Calculated properties

r2SCAN molecular dynamics run on initially clean Cu(111) surface with N at a coverage of 9.1 × 10¹⁴ cm⁻², recoil ejection of N from the surface, T = 0 K, cell area A = 0.66 nm², E_recoil = 5.748 eV, outward and ⊥ surface, outermost N bound to 3 substrate Cu atoms, single trajectory finished: rise of the N (at 6.23 fs) = 0.54 Å, rise of the N (at 13.92 fs) = 1.06 Å, rise of the N (at 24.81 fs) = 1.58 Å, rise of the N (at 37.88 fs) = 2.00 Å, rise of the N (at 60.34 fs) = 2.50 Å, rise of the N (at 88.41 fs) = 3.00 Å